Simulation summary

Within mBEEF, a neutral vacancy on the Sb sublattice in triclinic AuSbS2 (P-1) (simulation box of 32 atoms) is found to have a cell spin magnetic moment of 0.999 Bohr magnetons and a highest spin magnetic moment among all atomic sites of 0.208 Bohr magnetons.
orthorhombic MgB4(001) (Pnma) (7.4 Å thick layer) was studied in r2SCAN meta-GGA, where its surface formation energy equals 2.4 J/m².
Within r2SCAN+rVV10, a neutral vacancy on the As sublattice (site 4 of 4) in monoclinic As8Te3 (C2/m) (simulation box of 33 atoms) (remark: doubtful: the average over energy may be far from the value at the Fermi level itself, and can even change the other way) is found to have an average DOS within approximately ±0.4 eV of the Fermi level of 0.268 states/eV per atom.
The (110) surface of Sr2PtH6 (Cmce) (10.2 Å film) was studied in rev-vdW-DF2 (remark: doubtful: it includes the strain energy of another functional's geometry), where its surface formation energy equals 0.7 J/m².
Within HSE06 hybrid DFT, hexagonal AuBi(10-10) (P63/mmc) (15.9 Å thick layer) is found to have a work function of 4.0 eV.
Within HSE06 hybrid DFT, the (010) surface of Ag2ClBr (Fmm2) (11.8 Å film) is found to have a ⟨d_NN⟩ of 2.598 angstrom, a slab thickness between the outermost nuclei of 10.64 angstrom and a shortest interatomic distance d_min of 2.553 angstrom.
Au at the Pb position (site 2 of 2) in triclinic Pb3Sn2HgSe6 (P-1) (on 1 of 9 sublattice sites) was studied in DFT (PBEsol), where its substitution energy E_sub equals 1.5 eV.
The (110) surface of Ta2WAl (P4/mmm) (7.0 Å film) was studied in DFT (PBEsol), where its work function equals 4.9 eV.